Computed values

Within AM05, BaSrNiVO6 (space group F-43m) is found to have an atomic volume of 11.4 A^3/atom.
Ba2Ge2AsP3 (space group C2) (under uniaxial strain of -1.6% in the [001] direction) was studied in GGA-PBEsol, where its atomic volume equals 25.8 A^3/atom.